{"compound": "a Ge vacancy near the interface of SiO2 on relaxed Si0.25Ge0.75(001)", "system": "3.3 Å into the Si0.25Ge0.75 from interface 2, at a site bonded to 3 Ge + 1 Si", "method": "HISS", "remark": "one site in one model; shallow levels aren't counted; the defect moves or rebonds away from this site; a nearby site is lower; a lower state of another sort isn't counted; its rebonding leaves an atom further out short of a bond", "stable charge with the Fermi level at the VBM of Si0.25Ge0.75 [e]": 0.00, "stable charge with the Fermi level at the CBM of Si0.25Ge0.75 [e]": -4}